adsorbate-free Co(0001), surface Co atom (bonded to 9 Co, and to S of the adsorbate; 0.1 Å above the adsorbate-free surface's top heavy atom; one of 2 alike) beside reacted MeSH (split into CH3S (on Co) and H (on Co)), coverage 1.19 per nm²
functional: r²SCAN+rVV10
remark: other products may be lower
Co-Co bond length (min): 2.41 angstrom
upper end of the Co–Co bond-length range: 2.60 angstrom
d(Co–S_ads): 2.18 angstrom